Formula, Symmetry, Theory, Result
Mg2NiIn2, Ibam, r2SCAN, unscreened plasma energy of the conduction electrons 5.65 eV; unscreened plasma energy (minimum over polarisation directions) 4.75 eV; position of the lowest plasmon resonance 11.88 eV; −ε1/ε2 at 633 nm 0.56; absorptance averaged over the solar spectrum in the opaque limit 26 %; T_lum (film thickness 10 nm) 23 %
Ga4CuPt3Ba2, "P-4m2, #115", r2SCAN, unscreened plasma energy of the conduction electrons 4.26 eV; unscreened plasma energy (minimum over polarisation directions) 2.84 eV; position of the lowest plasmon resonance 11.84 eV; −ε1/ε2 at 633 nm 0.47; absorptance averaged over the solar spectrum in the opaque limit 36 %; T_lum (film thickness 10 nm) 30 %
In3ZnAu4Sr2, "P-4m2, #115", r2SCAN, unscreened plasma energy of the conduction electrons 4.96 eV; unscreened plasma energy (minimum over polarisation directions) 4.30 eV; position of the lowest plasmon resonance 8.18 eV; −ε1/ε2 at 633 nm 0.88; absorptance averaged over the solar spectrum in the opaque limit 30 %; T_lum (film thickness 10 nm) 28 %
SnSiSe3, "P-31m, #162", r2SCAN+rVV10, unscreened plasma energy of the conduction electrons 2.40 eV; unscreened plasma energy (minimum over polarisation directions) 2.25 eV; position of the lowest plasmon resonance 0.93 eV; extent of the optically clear region above the plasmon energy 0.51 eV; absorptance averaged over the solar spectrum in the opaque limit 69 %; T_lum (film thickness 10 nm) 47 %
Pd2Pt5Al, Pbam, r2SCAN, unscreened plasma energy of the conduction electrons 3.66 eV; unscreened plasma energy (minimum over polarisation directions) 3.12 eV; position of the lowest plasmon resonance 22.40 eV; −ε1/ε2 at 633 nm 0.70; absorptance averaged over the solar spectrum in the opaque limit 27 %; T_lum (film thickness 10 nm) 18 %
GaPt3Sc4, "R-3m, #166", r2SCAN, unscreened plasma energy of the conduction electrons 4.56 eV; unscreened plasma energy (minimum over polarisation directions) 3.75 eV; position of the lowest plasmon resonance 13.03 eV; −ε1/ε2 at 633 nm 0.49; absorptance averaged over the solar spectrum in the opaque limit 40 %; T_lum (film thickness 10 nm) 50 %
YMg16Al12, I-43m, r2SCAN, unscreened plasma energy of the conduction electrons 4.02 eV; position of the lowest plasmon resonance 13.14 eV; −ε1/ε2 at 633 nm 1.2; absorptance averaged over the solar spectrum in the opaque limit 20 %; T_lum (film thickness 10 nm) 13 %; interband ε2 averaged over 800–2500 nm 75
Ag5Y3, "P-62m, #189", r2SCAN, unscreened plasma energy of the conduction electrons 3.21 eV; unscreened plasma energy (minimum over polarisation directions) 2.99 eV; position of the lowest plasmon resonance 10.19 eV; −ε1/ε2 at 633 nm 0.26; absorptance averaged over the solar spectrum in the opaque limit 36 %; T_lum (film thickness 10 nm) 34 %
Al2V3N, "P4132, #213", r2SCAN, unscreened plasma energy of the conduction electrons 1.44 eV; position of the lowest plasmon resonance 18.47 eV; absorptance averaged over the solar spectrum in the opaque limit 44 %; T_lum (film thickness 10 nm) 26 %; interband ε2 averaged over 800–2500 nm 45
AlZr2Si2, "Immm, #71", r2SCAN, unscreened plasma energy of the conduction electrons 4.29 eV; unscreened plasma energy (minimum over polarisation directions) 3.61 eV; position of the lowest plasmon resonance 17.45 eV; absorptance averaged over the solar spectrum in the opaque limit 45 %; T_lum (film thickness 10 nm) 21 %; hyperbolic bandwidth 0.00 eV
Ir2RhRuLa6, "R3, #146", r2SCAN, unscreened plasma energy of the conduction electrons 2.67 eV; unscreened plasma energy (minimum over polarisation directions) 2.51 eV; position of the lowest plasmon resonance 9.96 eV; absorptance averaged over the solar spectrum in the opaque limit 48 %; T_lum (film thickness 10 nm) 24 %; hyperbolic bandwidth 0.00 eV
Cu6Ba2P5, "I4/mmm, #139", r2SCAN, unscreened plasma energy of the conduction electrons 4.12 eV; unscreened plasma energy (minimum over polarisation directions) 2.22 eV; position of the lowest plasmon resonance 13.70 eV; −ε1/ε2 at 633 nm 0.17; absorptance averaged over the solar spectrum in the opaque limit 50 %; T_lum (film thickness 10 nm) 65 %